r²SCAN+rVV10 predicts that a wurtzite Al0.67Sc0.33N(0001) capacitor with short-circuited Pt(111) electrodes (N = 8 cation planes, ordered alloy, minority cation in zigzag chains, fcc Pt strained to the film, abrupt monodomain model, Ru monolayer substituted for the interfacial electrode plane at the top, polarization directed toward the bottom interface) (remark: not checked against measurements) has a mean cation–anion relative polar displacement along the plane normal in the bulk of 0.50 Å.
r²SCAN+rVV10 gives a zero-bias junction of w-Ga0.67Sc0.33N(0001) with N-terminated VN(111) on both sides (8-cation-layer film, minority cations ordered in zigzag chains, NaCl-type VN electrodes strained to the film's lattice, monodomain, sharp interfaces) (remark: not checked against measurements) a mean cation–anion relative polar displacement along the plane normal in the bulk of 0.58 Å.
r²SCAN+rVV10 predicts that a ferroelectric o-phase (Pca21) Hf0.5Zr0.5O2 (001) layer between two grounded N-terminated TiN (111) contacts (monodomain ordered-alloy film 8 cation layers thick, rock-salt TiN strained into registry with it, atomically sharp interfaces, cubic fluorite taken as zero polarization, H added to the top interface at 1/2 per outermost cation, P_down state (away from the top electrode)) (remark: not checked against measurements) has a mean cation–anion relative polar displacement along the plane normal in the bulk of 0.29 Å.
r²SCAN+rVV10 predicts that a zero-bias junction of w-Al0.67Sc0.33N(0001) with Ti-terminated TiN(111) on both sides (8 cation planes thick, ordered alloy with zigzag chains of the rarer cation, rock-salt TiN strained to fit the film, single domain, with Mg in place of all the outermost cations at its top interface, polarized away from the top interface) (remark: not checked against measurements) has a mean cation–anion relative polar displacement along the plane normal in the bulk of 0.50 Å.
r²SCAN+rVV10 predicts that a shorted metal/ZnO/metal structure ((0001)-oriented wurtzite film, Ti(0001) electrodes) (8-cation-plane film, A3 (hcp) Ti strained to the film's in-plane lattice, single domain) (remark: not checked against measurements) has a mean cation–anion relative polar displacement along the plane normal in the bulk of 0.63 Å.